HSE06, intrinsic part, bands filled at 300 K run on GaCu₂Pt₂ in I4/mmm finished: spin Hall conductivity in HSE06 = 391 ħ/e S/cm, spin Hall conductivity in HSE06 with the spin along its own flow = 167 ħ/e S/cm
HSE06, intrinsic part, bands filled at 300 K run on Ca2Pd2Sn in Fdd2 finished: spin Hall conductivity in HSE06 = 29 ħ/e S/cm, spin Hall conductivity in HSE06 with the spin along its own flow = 68 ħ/e S/cm
HSE06, intrinsic part, bands filled at 300 K run on ZnPt₃MgLi in P3m1 finished: spin Hall conductivity in HSE06 = 183 ħ/e S/cm, spin Hall conductivity in HSE06 with the spin along its own flow = 42 ħ/e S/cm
HSE06, intrinsic part, bands filled at 300 K run on LaPtSb in P63/mmc finished: spin Hall conductivity in HSE06 = 33 ħ/e S/cm, spin Hall conductivity in HSE06 with the spin along its own flow = 61 ħ/e S/cm
HSE06, intrinsic part, bands filled at 300 K run on Pt₃YH₄ in P6₃/mmc finished: spin Hall conductivity in HSE06 = 193 ħ/e S/cm, spin Hall conductivity in HSE06 with the spin along its own flow = 225 ħ/e S/cm
HSE06, intrinsic part, bands filled at 300 K run on BiPtThH in F4̄3m finished: spin Hall conductivity in HSE06 = 1 ħ/e S/cm, spin Hall conductivity in HSE06 with the spin along its own flow = 0 ħ/e S/cm